{"formula": "cesium platinum chloride (Cs₂PtCl₆)", "sg": "Fm3̄m, No. 225", "xc": "GGA-PBE", "mean electronic dielectric constant ε∞": 2.933, "polarization-averaged long-wavelength refractive index": 1.713, "refractive index difference ne − no": 0.000, "measured": "refractive index 1.757 (cubic I1_1, at 589 nm)"}
{"formula": "rock salt ClNa", "xc": "PBE+D3(BJ)", "mean electronic dielectric constant ε∞": 2.491, "polarization-averaged long-wavelength refractive index": 1.578, "refractive index difference ne − no": 0.000, "measured": "electronic permittivity 2.33 (290 K), refractive index 1.544 (halite, cubic, at 589 nm)"}
{"formula": "BaO₃Te", "sg": "P2₁/m, No. 11", "xc": "GGA-PBEsol", "mean electronic dielectric constant ε∞": 4.179, "polarization-averaged long-wavelength refractive index": 2.044}
{"formula": "GeO₈Ti₃", "sg": "P2, No. 3", "xc": "GGA-PBEsol", "mean electronic dielectric constant ε∞": 6.806}
{"formula": "rock salt FNa", "xc": "GGA-PBE", "mean electronic dielectric constant ε∞": 1.852, "polarization-averaged long-wavelength refractive index": 1.361, "refractive index difference ne − no": 0.000, "measured": "electronic permittivity 1.74, refractive index 1.319 (at 1480 nm)"}
{"formula": "GaAlO3", "sg": "R32", "xc": "GGA-PBE", "mean electronic dielectric constant ε∞": 3.810, "polarization-averaged long-wavelength refractive index": 1.952, "refractive index difference ne − no": -0.026}
{"formula": "C₄SiSn₃", "sg": "P4̄3m, No. 215", "xc": "GGA-PBEsol", "mean electronic dielectric constant ε∞": 9.267, "polarization-averaged long-wavelength refractive index": 3.044, "refractive index difference ne − no": 0.000}
{"formula": "NaLiTa2O6", "sg": "Cmmm", "xc": "DFT-LDA", "mean electronic dielectric constant ε∞": 5.438}